DFT results

Crystal  Space group  Case  Theory  E_vac − E_CBM [eV]
orthorhombic KAs (001)  P212121, orthorhombic  film thickness 11.5 Å  WC  0.55